First-principles data

r2SCAN meta-GGA gives cleavage along a (001) plane doped with Si at Mo sites in tetragonal molybdenum disilicide (I4/mmm) (C11b-type, 2.44 Si atoms/nm², i.e. 1 per 4 in-plane primitive cells, neutral supercell, 1.33 Å gap between cut planes, Si on both fracture surfaces) (remark: not checked against measurements) a segregation energy per Si atom from the bulk to the relaxed fracture surface (negative for an embrittler) of -2.93 eV, a change in relaxed work of separation ΔW_sep/W_sep,0 relative to the pure crystal of -23.2 % and a relaxed work of separation W_sep (both surfaces combined) of 3.78 J/m².
r²SCAN+rVV10 on r²SCAN geometries gives cleavage along a (101̄0) plane doped with Si at N sites in hexagonal aluminum nitride (P6₃mc) (wurtzite phase, Si areal density 1.62 nm⁻², i.e. 1 per 4 in-plane primitive cells, no net charge, cleavage between atomic layers separated by 1.79 Å, mixed Al/N termination on each side) (remark: not checked against measurements; may depend on the slab's thickness) a segregation energy per Si atom from the bulk to the relaxed fracture surface (negative for an embrittler) of -5.15 eV, a change in relaxed work of separation ΔW_sep/W_sep,0 relative to the pure crystal of -25.5 % and a relaxed work of separation W_sep (both surfaces combined) of 3.90 J/m².